Simulation summary

[vdW-DF3-opt2] SrLaAg₂As₂ (P-3m1): computed band gap = 0.00 eV
[SCAN] SrAg₃Ga₂ (P6/mmm): density of states within about 0.2 eV of the Fermi level = 0.459 states/eV per atom
[PET-OMat-S+D3(BJ) (machine-learned potential)] LiGeP (P3m1): shear modulus (Hill average) = 23.37 GPa, Young's modulus (Hill average) = 59.66 GPa, elastic constant C11 = 115.3 GPa, elastic constant C12 = 30.38 GPa, elastic constant C13 = 20.29 GPa, elastic constant C33 = 55.51 GPa
[DFT-LDA] N (P6₃/mmc), +1.5% [11-20] uniaxial strain: volume = 18.0 Å³/atom